Compound  Space group  Functional  Result
Ba3Zn2Si2  C2/m  r2SCAN  reflectivity for light of wavelength 450 nm 39 %; reflectivity for light of wavelength 550 nm 44 %; reflectivity for light of wavelength 633 nm 43 %; reflectivity for light of wavelength 650 nm 43 %
ScRuGa2  Fm-3m, no. 225  r2SCAN  ⟨V_Bader⟩(Sc) 10.3 Å³; ⟨V_Bader⟩(Ru) 20.2 Å³; ⟨V_Bader⟩(Ga) 15.3 Å³
Ca2Ni3RhSi4  P-4m2, no. 115  r2SCAN  D(EF) 0.38 per eV per atom
TbCo4B4  P42/nmc, no. 137  r2SCAN  B–B nearest-neighbor distance 1.75 Å; dNN(Co–B) 2.04 Å; dNN(Tb–Co) 2.82 Å